| formula | symmetry | system | theory | remark | result |
|---|---|---|---|---|---|
| 2H-SrNiO$_{3}$ | - | - | PET-OMat-S+D3(BJ) (machine-learned potential) | - | frequency of the lowest Γ-point optical mode (negative values denote imaginary frequencies) -37.76 cm-1 |
| MoW$_{2}$Al$_{6}$ | C222, orthorhombic | - | PET-MAD-S 1.6 (machine-learned potential) | - | frequency of the lowest Γ-point optical mode (negative values denote imaginary frequencies) -106.5 cm-1 |
| CeNiCd | P-62m | - | MACE-MPA-0 (machine-learned potential) | - | frequency of the lowest Γ-point optical mode (negative values denote imaginary frequencies) 71.80 cm-1 |
| CdHg$_{3}$S$_{3}$Se | Amm2, orthorhombic | - | Stillinger-Weber (force field) | - | frequency of the lowest Γ-point optical mode (negative values denote imaginary frequencies) 57.98 cm-1 |
| Hf4FeCu3 | P4/mmm | - | SevenNet-0 (machine-learned potential) | - | frequency of the lowest Γ-point optical mode (negative values denote imaginary frequencies) 40.70 cm-1 |
| Ti$_{2}$TaAl | P4/mmm, tetragonal | - | MACE-MPA-0 (machine-learned potential) | - | frequency of the lowest Γ-point optical mode (negative values denote imaginary frequencies) 162.1 cm-1 |
| MgCd$_{3}$S$_{2}$Se$_{2}$ | R3m, rhombohedral | - | r²SCAN | - | frequency of the lowest Γ-point optical mode (negative values denote imaginary frequencies) 28.77 cm-1 |
| MgPd$_{5}$Ag$_{2}$ | I4/mmm, tetragonal | - | PET-MAD-S 1.6 (machine-learned potential) | - | frequency of the lowest Γ-point optical mode (negative values denote imaginary frequencies) 91.87 cm-1 |
| Mg5Zr3 | I4/mmm | - | MACE-MPA-0 (machine-learned potential) | - | frequency of the lowest Γ-point optical mode (negative values denote imaginary frequencies) 105.7 cm-1 |
| HfWV2Si4 | Pmm2 | - | HSE | - | frequency of the lowest Γ-point optical mode (negative values denote imaginary frequencies) 82.85 cm-1 |
| Li2UO4 | I4/mmm | - | GGA-PBEsol | - | frequency of the lowest Γ-point optical mode (negative values denote imaginary frequencies) -223.9 cm-1; average high-frequency dielectric constant 4.151; orientationally averaged refractive index in the long-wavelength limit 2.037; extraordinary minus ordinary refractive index -0.293 |
| In3BP4 | Amm2 | - | MACE-MPA-0 (machine-learned potential) | - | frequency of the lowest Γ-point optical mode (negative values denote imaginary frequencies) 55.22 cm-1 |
| Hg7Cu | Fmmm | - | r²SCAN | - | frequency of the lowest Γ-point optical mode (negative values denote imaginary frequencies) -27.37 cm-1 |
| Zr$_{2}$Sn | P6$_{3}$/mmc, hexagonal | - | PET-MAD-S 1.6 (machine-learned potential) | - | frequency of the lowest Γ-point optical mode (negative values denote imaginary frequencies) 85.98 cm-1 |
| MgZn$_{3}$Se$_{2}$Te$_{2}$ | Cmmm, orthorhombic | - | MACE-MPA-0 (machine-learned potential) | - | frequency of the lowest Γ-point optical mode (negative values denote imaginary frequencies) -81.60 cm-1 |
| OsPt$_{4}$Ni$_{3}$ | I4/mmm, tetragonal | - | MACE-MPA-0 (machine-learned potential) | - | frequency of the lowest Γ-point optical mode (negative values denote imaginary frequencies) 82.12 cm-1 |
| FeRhPdMn | I$\bar{4}$m2, tetragonal | - | PET-OMat-S (machine-learned potential) | doubtful: it relaxed to a cell whose proportions differ from the given one's by over 8% | frequency of the lowest Γ-point optical mode (negative values denote imaginary frequencies) 113.6 cm-1 |
| Co$_{2}$Pb$_{3}$ | P$\bar{3}$m1, trigonal | - | PET-OMat-S (machine-learned potential) | - | frequency of the lowest Γ-point optical mode (negative values denote imaginary frequencies) 56.68 cm-1 |
| TiNb$_{15}$ | Pm$\bar{3}$m, cubic | - | PET-OMAD-S (machine-learned potential) | - | frequency of the lowest Γ-point optical mode (negative values denote imaginary frequencies) 99.22 cm-1 |
| AuZn$_{5}$ | P$\bar{6}$2m, hexagonal | - | PET-OMat-S (machine-learned potential) | - | frequency of the lowest Γ-point optical mode (negative values denote imaginary frequencies) 53.00 cm-1 |
| Nb$_{4}$Mo$_{3}$Co$_{2}$ | P$\bar{3}$m1, trigonal | - | PET-OMat-S (machine-learned potential) | - | frequency of the lowest Γ-point optical mode (negative values denote imaginary frequencies) 104.7 cm-1 |
| Pd3Cu3Ga2 | Pmmm | - | PET-OMat-S (machine-learned potential) | - | frequency of the lowest Γ-point optical mode (negative values denote imaginary frequencies) 90.07 cm-1 |
| InAlS$_{3}$ | P6$_{3}$/mmc, hexagonal | +1% biaxial strain in the (10-10) plane | GGA-PBEsol | - | frequency of the lowest Γ-point optical mode (negative values denote imaginary frequencies) -66.55 cm-1 |
| TiNi$_{4}$Au | F$\bar{4}$3m, cubic | - | MACE-MPA-0 (machine-learned potential) | - | frequency of the lowest Γ-point optical mode (negative values denote imaginary frequencies) 91.83 cm-1 |